Formula & Symmetry & Method & ħω_p (intraband, unscreened) [eV] & Unscreened plasma energy (minimum over polarisation directions) [eV] & Lowest-energy plasmon [eV] & Total solar absorptance of an opaque surface [%] & T$_{lum}$ (film thickness 10 nm) [%] & Hyperbolic window width [eV] \\
\hline
Ti6C5 & C2/m & r2SCAN & 3.44 & 3.16 & 11.68 & 51 & 25 & 0.00 \\